film of Ca₄As₂O(001) on zirconium diselenide (0001); r2SCAN+rVV10; work per unit area to separate the interface into two free surfaces 0.624 J m-2; shortest interatomic distance across the interface 3.05 Å; interfacial dipole energy -1.62 eV
Fm-3m TiN(100) on R-3m LiRhO2(10-14); r2SCAN+rVV10 (remark: this method failed a lab check: work of separation); work per unit area to separate the interface into two free surfaces 3.08 J m-2
film of silver indium selenide (110) on tetragonal germanium dioxide (100); r2SCAN+rVV10; work per unit area to separate the interface into two free surfaces 0.523 J m-2; shortest interatomic distance across the interface 2.20 Å; interfacial dipole energy -0.773 eV
film of Ca₂ZnN₂(001) on magnesium sulfide (100), fit 2; r2SCAN+rVV10; work per unit area to separate the interface into two free surfaces 0.540 J m-2; shortest interatomic distance across the interface 2.08 Å; interfacial dipole energy -1.05 eV
Ga₂GeTe [I-42d]; DFT-r2SCAN; ΔEf -0.2 eV per atom
P4132 Ta3Al2C(110) on R-3m RbDyS2(0001); r2SCAN+rVV10 with HSE06 band edges (remark: this method failed a lab check: a barrier's change between two metals on one substrate; 4f levels left out); n-type Schottky barrier 2.83 eV; p-type Schottky barrier 0.311 eV
Pca21 HfO2(100) on C2/c BiVO4(010), fit 2; r2SCAN+rVV10 with HSE06 band edges; valence-band edge of HfO₂ above that of BiVO₄ -0.792 eV; conduction-band edge of HfO₂ above that of BiVO₄ 2.11 eV
P63/mmc MoTe2(0001) on C2/m As2Te3(001), fit 2; r2SCAN+rVV10; work per unit area to separate the interface into two free surfaces 0.296 J m-2; shortest interatomic distance across the interface 3.50 Å; interfacial dipole energy -0.141 eV